First-principles data

1. Th2RuIr3Si4 (P-4m2): DFT (r2SCAN) states at Fermi level with spin-orbit coupling 0.45 per eV per atom
2. NiCu6Au5 (Cmmm): DFT (r2SCAN) states at Fermi level with spin-orbit coupling 0.27 per eV per atom
3. Gd4Sb3 (I-43d): r2SCAN+rVV10 states at Fermi level with spin-orbit coupling 0.15 per eV per atom
4. MgHfPt2 (P4/mmm): DFT (r2SCAN) states at Fermi level with spin-orbit coupling 0.45 per eV per atom, cohesive energy with spin-orbit coupling 5.50 eV/atom
5. ScZrIrPt (F-43m): DFT (r2SCAN) states at Fermi level with spin-orbit coupling 0.69 per eV per atom, cohesive energy with spin-orbit coupling 6.32 eV/atom
6. Hf3GeN (Cmcm): DFT (r2SCAN) states at Fermi level with spin-orbit coupling 0.40 per eV per atom
7. Hf5ZrIn6 (Cmmm): DFT (r2SCAN) states at Fermi level with spin-orbit coupling 0.56 per eV per atom
8. Zr6RuSn2 (P-62m): DFT (r2SCAN) states at Fermi level with spin-orbit coupling 1.13 per eV per atom
9. Ba2CuAu6Bi (C2/m): DFT (r2SCAN) states at Fermi level with spin-orbit coupling 0.33 per eV per atom
10. Sc2W3Ge4 (P21/c): DFT (r2SCAN) states at Fermi level with spin-orbit coupling 0.33 per eV per atom
11. TaIrAl (P-62m): DFT (r2SCAN) states at Fermi level with spin-orbit coupling 0.38 per eV per atom, cohesive energy with spin-orbit coupling 6.56 eV/atom
12. Ti3IrSe8 (R-3m): r2SCAN+rVV10 states at Fermi level with spin-orbit coupling 0.43 per eV per atom
13. Sr2La4Sb3N2 (I4/mmm): r2SCAN+rVV10 states at Fermi level with spin-orbit coupling 0.26 per eV per atom
14. Li4Sr2PbSn (Pmm2): DFT (r2SCAN) states at Fermi level with spin-orbit coupling 0.08 per eV per atom
15. CaAu2Si (Cmcm): DFT (r2SCAN) states at Fermi level with spin-orbit coupling 0.28 per eV per atom
16. Mn2RhPt9 (P4/mmm): DFT (r2SCAN) states at Fermi level with spin-orbit coupling 0.97 per eV per atom, cohesive energy with spin-orbit coupling 5.17 eV/atom
17. EuBi2O6 (P-31m): DFT (r2SCAN) states at Fermi level with spin-orbit coupling 0.37 per eV per atom
18. Ca4ZrTa3N8 (R-3m): DFT (r2SCAN) states at Fermi level with spin-orbit coupling 0.27 per eV per atom, cohesive energy with spin-orbit coupling 6.19 eV/atom
19. La5Sc4Sn4 (I4/m): DFT (r2SCAN) states at Fermi level with spin-orbit coupling 0.59 per eV per atom
20. HfMn6Ga6 (Imm2): DFT (r2SCAN) states at Fermi level with spin-orbit coupling 0.38 per eV per atom
21. WRhPt4 (Pmmm): DFT (r2SCAN) states at Fermi level with spin-orbit coupling 0.77 per eV per atom, cohesive energy with spin-orbit coupling 5.76 eV/atom
22. Sc5HfNi6 (Immm): DFT (r2SCAN) states at Fermi level with spin-orbit coupling 0.73 per eV per atom, cohesive energy with spin-orbit coupling 4.92 eV/atom
23. Mg3WRh4 (I4/mmm): DFT (r2SCAN) states at Fermi level with spin-orbit coupling 0.23 per eV per atom, cohesive energy with spin-orbit coupling 4.68 eV/atom
24. IrAuZn2 (I4/mmm): DFT (r2SCAN) states at Fermi level with spin-orbit coupling 0.26 per eV per atom
25. Pd8Al2Sn (Immm): DFT (r2SCAN) states at Fermi level with spin-orbit coupling 0.31 per eV per atom
26. SrRhCuSb2 (P4/nmm): DFT (r2SCAN) states at Fermi level with spin-orbit coupling 0.42 per eV per atom
27. Hf2Ru3Al (P4/mmm): DFT (r2SCAN) states at Fermi level with spin-orbit coupling 0.34 per eV per atom, cohesive energy with spin-orbit coupling 6.49 eV/atom
28. La3PtGe2 (Pnma): DFT (r2SCAN) states at Fermi level with spin-orbit coupling 0.37 per eV per atom
29. Ba2Y3Sn4 (P21/c): DFT (r2SCAN) states at Fermi level with spin-orbit coupling 0.23 per eV per atom
30. Ga3Sn2 (R-3m): DFT (r2SCAN) states at Fermi level with spin-orbit coupling 0.46 per eV per atom
31. Mg4Pd15Sn (P4/mmm): DFT (r2SCAN) states at Fermi level with spin-orbit coupling 0.81 per eV per atom
32. La3IrS2 (Immm): r2SCAN+rVV10 states at Fermi level with spin-orbit coupling 0.62 per eV per atom, cohesive energy with spin-orbit coupling 6.09 eV/atom